Computed values

AM05 gives Li2CGe (space group P63/mmc, no. 194) a cell volume per atom of 12.7 Å3/atom.